Simulation summary

anisotropic Eliashberg theory in PBEsol run on tetragonal LaCoSiH [P4/nmm] finished: T_c obtained by solving the anisotropic Eliashberg equations = 0.6 K
anisotropic Eliashberg theory in PBEsol run on rhombohedral AuSb3 [R-3m] finished: T_c obtained by solving the anisotropic Eliashberg equations = 4.1 K [lab value: Au0.25Sb0.75 (alloy, simple cubic, Pm-3m): superconducting temperature = 6.7 K (metastable phase)]
anisotropic Eliashberg theory in PBEsol run on tetragonal SrRh3As [P4mm] finished: T_c obtained by solving the anisotropic Eliashberg equations = 0.8 K
anisotropic Eliashberg theory in PBEsol run on hexagonal LiGa2 [P63/mmc] finished: T_c obtained by solving the anisotropic Eliashberg equations = 3.5 K
anisotropic Eliashberg theory in PBEsol run on cubic LiCuH3 [Pm-3m] finished: T_c obtained by solving the anisotropic Eliashberg equations = 20.6 K
anisotropic Eliashberg theory in PBEsol run on cubic Li2CuPb [F-43m] finished: T_c obtained by solving the anisotropic Eliashberg equations = 0.0 K
anisotropic Eliashberg theory in PBEsol run on trigonal K2Pb7 [P-3m1] finished: T_c obtained by solving the anisotropic Eliashberg equations = 3.1 K
anisotropic Eliashberg theory in PBEsol run on AsTe [Fm-3m] finished: T_c obtained by solving the anisotropic Eliashberg equations = 7.0 K
anisotropic Eliashberg theory in PBEsol run on tetragonal Ta4RuP [P4/mcc] finished: T_c obtained by solving the anisotropic Eliashberg equations = 15.7 K
anisotropic Eliashberg theory in PBEsol run on cubic thallium monotelluride [Fm-3m] finished: T_c obtained by solving the anisotropic Eliashberg equations = 2.4 K
anisotropic Eliashberg theory in PBEsol run on TiTc3 [P4/mmm] finished: T_c obtained by solving the anisotropic Eliashberg equations = 9.6 K [lab value: Ti0.25Tc0.75 (alloy, bcc, Im-3m): superconducting temperature = 5.1 K (polycrystal, as-cast, inductive)]
anisotropic Eliashberg theory in PBEsol run on trigonal YBeBr [P-3m1] finished: T_c obtained by solving the anisotropic Eliashberg equations = 3.7 K
anisotropic Eliashberg theory in PBEsol run on Li5Pd4 [P-3m1] finished: T_c obtained by solving the anisotropic Eliashberg equations = 0.0 K
anisotropic Eliashberg theory in PBEsol run on orthorhombic ThGeH [Cmcm] finished: T_c obtained by solving the anisotropic Eliashberg equations = 1.7 K
anisotropic Eliashberg theory in PBEsol run on Hf2CN [R-3m] finished: T_c obtained by solving the anisotropic Eliashberg equations = 0.9 K
anisotropic Eliashberg theory in PBEsol run on cubic ScHf3BN3 [Pm-3m] finished: T_c obtained by solving the anisotropic Eliashberg equations = 0.0 K
anisotropic Eliashberg theory in PBEsol run on tetragonal RhCuH [P4/mmm] finished: T_c obtained by solving the anisotropic Eliashberg equations = 0.5 K
anisotropic Eliashberg theory in PBEsol run on hexagonal ZrRhGe [P-62m] finished: T_c obtained by solving the anisotropic Eliashberg equations = 6.0 K
anisotropic Eliashberg theory in PBEsol run on tetragonal Ti2MoH2 [I4/mmm] finished: T_c obtained by solving the anisotropic Eliashberg equations = 4.5 K
anisotropic Eliashberg theory in PBEsol run on orthorhombic ZrNbB2 [Amm2] finished: T_c obtained by solving the anisotropic Eliashberg equations = 0.0 K
anisotropic Eliashberg theory in PBEsol run on hexagonal LiRh6P4 [P-6m2] finished: T_c obtained by solving the anisotropic Eliashberg equations = 0.8 K
anisotropic Eliashberg theory in PBEsol run on tetragonal Zr2Nb5Zn [P4/mmm] finished: T_c obtained by solving the anisotropic Eliashberg equations = 9.6 K
anisotropic Eliashberg theory in PBEsol run on LaRhSiH [P4/nmm] finished: T_c obtained by solving the anisotropic Eliashberg equations = 0.3 K
anisotropic Eliashberg theory in PBEsol run on tetragonal Hf3Si2 [P4/mbm] finished: T_c obtained by solving the anisotropic Eliashberg equations = 0.3 K
anisotropic Eliashberg theory in PBEsol run on fcc niobium dihydride finished: T_c obtained by solving the anisotropic Eliashberg equations = 0.6 K
anisotropic Eliashberg theory in PBEsol run on tetragonal AcRu2As2 [I4/mmm] finished: T_c obtained by solving the anisotropic Eliashberg equations = 3.9 K
anisotropic Eliashberg theory in PBEsol run on BaHg [Pm-3m] finished: T_c obtained by solving the anisotropic Eliashberg equations = 0.3 K [lab value: superconducting temperature = 2.32 K (CsCl type)]
anisotropic Eliashberg theory in PBEsol run on cubic LiMg2Tl [Fm-3m] finished: T_c obtained by solving the anisotropic Eliashberg equations = 0.7 K
anisotropic Eliashberg theory in PBEsol run on tetragonal BaRhIrAs2 [I-4m2] finished: T_c obtained by solving the anisotropic Eliashberg equations = 1.3 K
anisotropic Eliashberg theory in PBEsol run on tetragonal BaSrHg [I4mm] finished: T_c obtained by solving the anisotropic Eliashberg equations = 0.0 K
anisotropic Eliashberg theory in PBEsol run on orthorhombic Zr2ZnN [Cmcm] finished: T_c obtained by solving the anisotropic Eliashberg equations = 4.2 K
anisotropic Eliashberg theory in PBEsol run on rhombohedral Sc2ZrC2 [R-3m] finished: T_c obtained by solving the anisotropic Eliashberg equations = 0.0 K